Simulation summary

We ran r2SCAN on CrMoNi8 [#83] and found that its density of states within about 0.4 eV of the Fermi level is 1.156 states/eV per atom, its highest zone-centre vibration of the computed cell is 280.4 cm⁻¹ and its energy of mixing from CrNi4 and MoNi4 in the I4/m structure is 5.136 meV/atom.

We ran r2SCAN on Ca2NiSbO6 [Fm-3m] and found that its density of states within about 0.4 eV of the Fermi level is 0.153 states/eV per atom and its highest zone-centre vibration of the computed cell is 791.8 cm⁻¹.

When SrIrIn2 [#63] is calculated with rev-vdW-DF2, the density of states within about 0.4 eV of the Fermi level is 0.526 states/eV per atom.

We ran HSE06 on Fe4Al3GaGe4 [#107] and found that its density of states within about 0.4 eV of the Fermi level is 0.319 states/eV per atom.

When HfNb3Ru2 [#123] is calculated with HISS, the density of states within about 0.4 eV of the Fermi level is 0.407 states/eV per atom and the energy of mixing from Hf2Ru and Nb2Ru in the P4/mmm structure is 121.1 meV/atom.

When Zr3RuPt2 [#123] is calculated with SG4, the density of states within about 0.4 eV of the Fermi level is 0.768 states/eV per atom.

When Ru2Co3 [#12] is calculated with HSEsol, the density of states within about 0.4 eV of the Fermi level is 0.506 states/eV per atom, the spin polarisation near the Fermi level is -9.41 % and the largest spin moment on one atom is 2.092 μB.

We ran r2SCAN+SOC on NbRu2Pt [#12] and found that its density of states within about 0.4 eV of the Fermi level is 0.691 states/eV per atom.

We ran HSE06 on Ti6Nb2VZn3 [Cmmm] (-1.2% biaxial strain in the (001) plane) and found that its density of states within about 0.4 eV of the Fermi level is 0.925 states/eV per atom, its energy relative to the unstrained cell is 2.012 meV/atom and its mean in-plane stress, positive in tension is -1.710 GPa.

When Ba2Zn4Al2SiGe [Amm2] is calculated with HSE06, the density of states within about 0.4 eV of the Fermi level is 0.255 states/eV per atom, the highest zone-centre vibration of the computed cell is 333.3 cm⁻¹ and the energy of mixing from BaZn2AlGe and BaZn2AlSi in the I4mm structure is -0.387 meV/atom.

We ran PBEsol on AgSn2Sb3 [#9] and found that its density of states within about 0.4 eV of the Fermi level is 0.171 states/eV per atom.

When SrY2Al9 [R-3m] (on the lattice of LaY2Al9) is calculated with HSE06, the density of states within about 0.4 eV of the Fermi level is 0.383 states/eV per atom.

When Cr2FeCo3Ga2C2 [#69] is calculated with r2SCAN, the density of states within about 0.4 eV of the Fermi level is 0.521 states/eV per atom, the spin polarisation near the Fermi level is -29.54 %, the highest zone-centre vibration of the computed cell is 710.6 cm⁻¹, the largest spin moment on one atom is 1.978 μB and the energy of mixing from CrCo2GaC and CrFe2GaC in the P4/mmm structure is -6.379 meV/atom.

We ran r2SCAN on Y2Hf3TiIr4 [#21] and found that its density of states within about 0.4 eV of the Fermi level is 0.779 states/eV per atom, its highest zone-centre vibration of the computed cell is 272.4 cm⁻¹ and its energy of mixing from YTi2Ir2 and YHf2Ir2 in the I4/mmm structure is 12.20 meV/atom.

When molybdenum(VI) sulfide [#74] is calculated with r2SCAN, the density of states within about 0.4 eV of the Fermi level is 0.617 states/eV per atom.

When Li3Ag2HgAt6 [#157] is calculated with N12, the density of states within about 0.4 eV of the Fermi level is 0.224 states/eV per atom.